| Crystal | Symmetry | Case | Functional | Surface energy [J/m^2] |
|---|---|---|---|---|
| ordered In₀.₂₅Al₀.₇₅P (010) | Cm | 5.9 Å thin film | r2SCAN+D4 | 1.0 |